gas-phase reaction CuCl(PH3) → CuCl + PH3 by PBE0-D3(BJ) => Cu-P internuclear distance to the outgoing ligand in the undissociated reactant 2.129 Å, Wiberg-Mayer bond order to the leaving group (total) 0.51, relaxed force constant of the cleaved bond, before cleavage 164 N/m, sum of Bader atomic charges over the leaving ligand in the reactant 0.21 e, vertical bond dissociation energy, electronic energy only 183 kJ mol⁻¹
gas-phase reaction CuCp(PMe3) → CuCp + PMe3 by PBE0-D3(BJ) => Cu-P internuclear distance to the outgoing ligand in the undissociated reactant 2.111 Å, Wiberg-Mayer bond order to the leaving group (total) 0.62, relaxed force constant of the cleaved bond, before cleavage 190 N/m, sum of Bader atomic charges over the leaving ligand in the reactant 0.22 e, vertical bond dissociation energy, electronic energy only 234 kJ mol⁻¹